r2SCAN+rVV10+SOC run on Pt3Ru6NbTa2 in C2/m, under 8 GPa pressure finished: V/N = 14.3 Å^3/atom
vdW-DF-cx run on SnIrSe4 in C2/m, +0.8% isotropic strain within the (100) plane finished: V/N = 23.6 Å^3/atom
hybrid DFT (HSE06) run on InPd4Lu in F-43m finished: V/N = 17.7 Å^3/atom
GFN1-xTB (tight binding) run on CSi7 in Pmm2 finished: V/N = 18.8 Å^3/atom
hybrid DFT (HSE06) run on InZrSc2 in P4/mmm, -1% isotropic strain within the (001) plane finished: V/N = 23.1 Å^3/atom
r2SCAN+SOC run on In2C3N6 in R32 finished: V/N = 14.4 Å^3/atom
DFT (r2SCAN) run on Al3WHf2 in R-3m, +3% [0001] uniaxial strain finished: V/N = 17.7 Å^3/atom
hybrid DFT (HSE06) run on ZrHfN2 in I41/amd finished: V/N = 11.7 Å^3/atom